Calculated properties

Crystal	Case	Theory	Remark	Result
gaseous LaBr3	name: lanthanum tribromide	ωB97X-D3(BJ)	-	harmonic vibrational frequency of mode 1 of 6 (ascending order) 9 cm-1; harmonic vibrational frequency of mode 2 of 6 (ascending order) 44 cm-1; harmonic vibrational frequency of mode 3 of 6 (ascending order) 47 cm-1; harmonic vibrational frequency of mode 4 of 6 (ascending order) 206 cm-1; harmonic vibrational frequency of mode 5 of 6 (ascending order) 261 cm-1; harmonic vibrational frequency of mode 6 of 6 (ascending order) 261 cm-1
(0001) face of 4H-SiC with a single hydrogen atom on every outermost silicon	MoO2Cl2 adsorbed, 0.98 nm² surface unit cell	transition-state theory on HSE06-D3(BJ)//r2SCAN+rVV10	not checked against measurements; on the hexagonally stacked one of this polytype's two terraces	lg(k_des/s⁻¹), molecular desorption, T = 150 °C 11.7; lg(k_des/s⁻¹), molecular desorption, T = 250 °C 12.6
the aqueous cleavage of the Si-Br bond of Si(SiH3)3-Br (a cluster model of silicon after a halogen's etch) by HF	1 further explicit water, etchant at 1 mol/L, associative path	PBE0-D3(BJ)/SMD//B3LYP-D4	this method missed its lab check; rough, as its top isn't a saddle	free energy of activation ΔG_act (25 °C, max. rise from reactants or any prior minimum) 96.2 kJ mol⁻¹; log10 of the pseudo-first-order Eyring rate constant per bond in s⁻¹ at 25 °C and 1 mol/L etchant -4.1
amorphous In-Ga-Zn oxide (In:Ga:Zn = 5:1:6)	O atom (bonded to 2 In and 2 Zn at 2.10 to 2.24 Å), defect-free, quenched sample 2	r²SCAN	such values missed their lab check; a learned potential made the glass	¹⁷O NMR quadrupolar coupling parameter C_Q 2.03 MHz; electric-field-gradient (EFG) asymmetry η 0.34